First-principles data

According to DFT-PBE, Ga<sub>3</sub>BP<sub>3</sub>Sb in P3m1 (remark: doubtful: it includes the strain energy of another functional's geometry) has a formation energy of 0.01 eV/atom.
At the DFT-PBEsol level, NbCrTe<sub>4</sub> in Cmmm shows a formation energy of -0.11 eV/atom.
At the PET-MAD-S 1.6 (machine-learned potential) level, Ti<sub>3</sub>TaSi<sub>2</sub>Ge<sub>2</sub> in Pmmm shows a formation energy of -0.40 eV/atom.
According to DFT-PBEsol, Mo<sub>2</sub>WCrO<sub>12</sub> in Imm2 has a formation energy of -1.86 eV/atom.
As measured, HfO2 (phase not stated) has a formation enthalpy of -271 kcal/mol, or -3.92 eV/atom (298 K). At the DFT-PBE level, tetragonal HfO<sub>2</sub> shows a formation energy of -3.43 eV/atom.
At the DFT-PBE level, AlGaAg<sub>6</sub>F<sub>12</sub> in R-3m (remark: doubtful: it includes the strain energy of another functional's geometry) shows a formation energy of -1.73 eV/atom.
According to DFT (r2SCAN), TiSn2SiO8 in P3m1 (remark: doubtful: it includes the strain energy of another functional's geometry) has a formation energy of -2.20 eV/atom.
At the DFT (r2SCAN) level, NiVGe<sub>2</sub>Si<sub>2</sub> in F222 (remark: doubtful: it includes the strain energy of another functional's geometry) shows a formation energy of 0.10 eV/atom.
At the PET-MAD-S 1.6 (machine-learned potential) level, InCu<sub>3</sub>PdV<sub>3</sub> in P4mm shows a formation energy of 0.02 eV/atom.
According to DFT-PBEsol, SnLi<sub>2</sub>Tl<sub>2</sub>S<sub>4</sub> in Ibam has a formation energy of -0.71 eV/atom.
According to DFT (LDA), TiGeO<sub>4</sub> in F-43m has a formation energy of -2.50 eV/atom.
According to DFT-PBEsol, TiZrBa<sub>2</sub>O<sub>6</sub> in P4/mmm has a formation energy of -3.29 eV/atom.
According to DFT (r2SCAN), Ga<sub>5</sub>InP<sub>5</sub>Sb in P3m1 (remark: doubtful: it includes the strain energy of another functional's geometry) has a formation energy of -0.37 eV/atom.
At the DFT-PBEsol level, Al<sub>3</sub>InMg<sub>2</sub>O<sub>8</sub> in R-3m shows a formation energy of -2.77 eV/atom.
According to MACE-MPA-0 (machine-learned potential), Al<sub>2</sub>ScYO<sub>6</sub> in P-3m1 has a formation energy of -3.38 eV/atom.
At the vdW-DF-cx level, MoWTa<sub>2</sub>Se<sub>8</sub> in P3m1 (remark: doubtful: it includes the strain energy of another functional's geometry) shows a formation energy of -0.70 eV/atom.
At the PET-OMat-S (machine-learned potential) level, LiSbSe<sub>2</sub> in Cmme shows a formation energy of -0.62 eV/atom.
At the DFT-PBE level, Al<sub>4</sub>GaYN<sub>6</sub> in P3m1 shows a formation energy of -1.14 eV/atom.
According to PET-OMat-S+D3(BJ) (machine-learned potential), Ga<sub>2</sub>TeSe in P-6m2 has a formation energy of -0.41 eV/atom.
According to optB88-vdW, WTaSe<sub>4</sub> in P-6m2 (remark: doubtful: it includes the strain energy of another functional's geometry) has a formation energy of -0.67 eV/atom.
According to DFT-PBEsol, Al<sub>2</sub>Ni in Fm-3m has a formation energy of -0.44 eV/atom.
At the DFT-PBEsol level, AlGaInP<sub>3</sub> in P3m1 shows a formation energy of -0.36 eV/atom.
According to DFT-PBEsol, ZrTi2N3 in P-3m1 has a formation energy of -1.93 eV/atom.
At the DFT (LDA) level, Fe3Cu4In in Pmmm (remark: doubtful: it includes the strain energy of another functional's geometry) shows a formation energy of 0.17 eV/atom.